DFT results

According to LAK, CoLaSi3 (space group I4mm, #107) (relaxed using the r2SCAN functional) has a specific Sharvin conductance, (001) plane of 0.373 ×10¹⁵ S/m², a specific Sharvin conductance, (100) plane of 0.413 ×10¹⁵ S/m², a specific Sharvin conductance, (110) plane of 0.426 ×10¹⁵ S/m², a specific Sharvin conductance, (101) plane of 0.419 ×10¹⁵ S/m² and a specific Sharvin conductance, (111) plane of 0.423 ×10¹⁵ S/m².